Computed values

| Formula | Space group | System | Functional | Result |
|---|---|---|---|---|
| Cd2SSeTe4Zn4 | No. 8 | - | hybrid DFT (HSE06) | average distance from Te to its 4 nearest neighbors 2.697 Å; average distance from Se to its 4 nearest neighbors 2.544 Å |
| As7Ga2In5 | No. 1 | neutral Ga-on-In antisite defect (GaIn) (site 5 of 5), 28 atoms/cell | DFT (r2SCAN) | average displacement of first-nearest-neighbor atoms away from the defect site -0.139 Å; maximum host-atom displacement Δr_max 0.152 Å |